{"compound": "mitrofanovite Pt3Te4", "space_group": "R-3m", "system": "dilute Cu solute", "method": "r²SCAN+rVV10", "remark": "it replaces Pt", "heat of solution at saturation [eV]": 0.95, "change of volume [Å³ per solute atom]": -1.7}
{"compound": "PbFCl-type NdSF", "system": "interstitial sulfur", "method": "r²SCAN with HSE06 band edges", "remark": "4f levels left out", "transition level above valence band (+2/+1) [eV]": 0.65, "transition level below conduction band (+2/+1) [eV]": 1.51, "transition level above valence band (+1/0) [eV]": 0.70, "transition level below conduction band (+1/0) [eV]": 1.45}
{"compound": "BaCaTe4", "space_group": "P4/nbm", "system": "Ca vacancy, in the growth that favours it most", "method": "r²SCAN+rVV10 with HSE06 band edges", "remark": "further charges may be stable", "formation energy with Fermi level in mid gap [eV]": -0.03}
{"compound": "ordered Mg0.5Zn0.5S", "space_group": "P-4m2", "system": "aluminum atom occupying a magnesium lattice site", "method": "r²SCAN with HSE06 band edges", "transition level above valence band (+1/0) [eV]": 3.75, "transition level below conduction band (+1/0) [eV]": 0.06}
{"compound": "Sr6YAl(BO3)6", "space_group": "R-3", "system": "Co on Y's site, in the growth that favours it most", "method": "r²SCAN with HSE06 band edges", "remark": "further charges may be stable", "formation energy with Fermi level in mid gap [eV]": -0.35}
{"compound": "lanthanum aluminum oxide La3AlO6", "space_group": "Cmc21", "system": "praseodymium atom occupying a lanthanum lattice site, Wyckoff site 4a, x = 0, y = 0.11, z = 0", "method": "r²SCAN with HSE06 band edges", "unpaired electrons outside 4f shells (charge +3)": 1, "unpaired electrons outside 4f shells (charge +2)": 0.00, "unpaired electrons outside 4f shells (charge +1)": 1, "unpaired electrons outside 4f shells (charge 0)": 0.00}
{"compound": "ordered Cd0.875Zn0.125Te", "space_group": "F-43m", "system": "nitrogen atom occupying a tellurium lattice site, Wyckoff 16e, fractional coordinates (0.87, 0.87, 0.87), defect formation energy minimized over allowed chemical potentials", "method": "r²SCAN+rVV10 with HSE06 band edges", "formation energy with Fermi level in mid gap [eV]": 2.65}
{"compound": "ThHTeI", "space_group": "R3m", "method": "r²SCAN+rVV10", "exfoliation energy [meV/Å²]": 18.8, "exfoliation energy [meV/atom]": 70, "layer step in vacuum level [eV]": 1.15, "layer thickness between outermost nuclei [Å]": 4.22}
{"compound": "GaCdSbS", "space_group": "R3m", "system": "sulfur monovacancy", "method": "r²SCAN+rVV10 with HSE06 band edges", "transition level above valence band (0/-1) [eV]": 0.87, "transition level below conduction band (0/-1) [eV]": 0.04, "transition level above valence band (-1/-2) [eV]": 0.89, "transition level below conduction band (-1/-2) [eV]": 0.02}
{"compound": "gallium vanadium oxide GaVO4", "space_group": "C2/m", "system": "neutral oxygen monovacancy, Wyckoff 4i, x = 0.14, y = 0, z = 1.0, oxygen-rich growth", "method": "r2SCAN", "formation energy [eV]": 3.21}
{"compound": "strontium bismuth iodide Sr4BiI5", "space_group": "C2/m", "system": "carbon atom occupying a bismuth lattice site, in the growth limit that most favours this defect", "method": "r²SCAN+rVV10 with HSE06 band edges", "remark": "further charges may be stable", "formation energy with Fermi level at valence band top (charge 0) [eV]": 1.78, "formation energy with Fermi level at valence band top (charge -1) [eV]": 2.58}
{"compound": "zinc gallium selenide ZnGa2Se4", "space_group": "P-42m", "system": "promethium atom occupying a zinc lattice site", "method": "r²SCAN with HSE06 band edges", "remark": "4f levels left out", "transition level above valence band (+1/0) [eV]": 2.15, "transition level below conduction band (+1/0) [eV]": 0.02}
{"compound": "ZnCoTeO3Br2", "space_group": "Pccn", "method": "HSE06", "calculated layer band gap [eV]": 4.30}
{"compound": "Sr3WO6", "space_group": "R-3", "system": "interstitial O", "method": "r²SCAN with HSE06 band edges", "transition level above valence band (+2/+1) [eV]": 0.57, "transition level below conduction band (+2/+1) [eV]": 4.16, "transition level above valence band (+1/0) [eV]": 1.35, "transition level below conduction band (+1/0) [eV]": 3.38, "transition level above valence band (0/-2) [eV]": 2.67, "transition level below conduction band (0/-2) [eV]": 2.07}
{"compound": "InCuGeSe4", "space_group": "I-4", "system": "nitrogen atom occupying a selenium lattice site, in the growth limit that most favours this defect", "method": "r²SCAN+rVV10 with HSE06 band edges", "formation energy with Fermi level in mid gap [eV]": 2.90}
{"compound": "PaCl5", "space_group": "C2/c", "system": "(110) surface, ending in Cl over Cl and Cl, from the bulk band edges", "method": "HSE06", "electron affinity [eV]": 5.03}